{"formula": "a free-standing (100) film of 6 cation layers cut from monoclinic (P21/c) HfO2", "case": "with 4 H2O taken up on each face per 27 Å² cell", "xc": "r2SCAN+rVV10", "remark": "the same calculation in HSE06 missed its lab check; some molecules are loosely bound and turn easily; sensitive to the arrangement of H; the k-mesh can miss a band edge", "ionisation energy from the bulk band edge (mean of both faces) [eV]": 7.74}
{"formula": "freestanding Hf0.5Zr0.5O2 membrane with (001) faces and 4 cation layers, derived from the polar oIII polymorph (Pca2_1)", "case": "polar axis c, Hf and Zr in alternate planes, with 1 × (F⁻ added on the positive face and O replaced by F on the negative face) per 26 Å² cell", "xc": "r2SCAN+rVV10", "remark": "not checked against measurements; the k-mesh can miss a band edge", "ionization energy at the positive polar face [eV]": 6.37, "ionisation potential at the negatively polarised face [eV]": 7.38, "electron affinity (positive polarization face) [eV]": 2.68, "electron affinity (negative polarization face) [eV]": 3.69, "theoretical bandgap energy (counting any surface states) [eV]": 3.69}
{"formula": "freestanding ZrO2 membrane with (001) faces and 3 cation layers, derived from the polar oIII polymorph (Pca2_1)", "case": "polar axis c, with 2 H2O taken up on each face and 1 × (H⁺ taken off on the positive face and H⁺ added on the negative face) per 27 Å² cell", "xc": "HSE06 on r2SCAN+rVV10 geometries", "remark": "this method missed its lab check; sensitive to the arrangement of H; the k-mesh can miss a band edge", "bulk-referenced ionization potential of the positively polarized surface [eV]": 6.91, "depth of the bulk valence band maximum below the vacuum level of the negative polar face [eV]": 6.53}